Computed values

monoclinic Ga2O3, Al-Mg pair (Al_Ga–Mg_Ga), charge +1, spin 1, on the Ga site with 6 O at a mean 2.00 Å and the Ga site with 6 O at a mean 2.00 Å, about C1 symmetry, nucleus: Ga with 6 O at 1.93 to 2.11 Å, 2.11 Å from the atom with the most spin
functional: DD-PBE0 on HSE06 geometries
e²qQ/h for ⁶⁹Ga: 20.8 MHz
Voronoi atomic spin population ρ: -0.006 electrons

GaN, As-Ca pair (As_N–Ca_Ga), charge +2, spin 1/2, about C1 symmetry, nucleus: Ga with 3 N at 1.91 to 1.93 Å and 1 As at 2.36 Å, 2.36 Å from the atom with the most spin
functional: r2SCAN on HSE06 geometries
e²qQ/h for ⁶⁹Ga: 23.9 MHz
Voronoi atomic spin population ρ: 0.028 electrons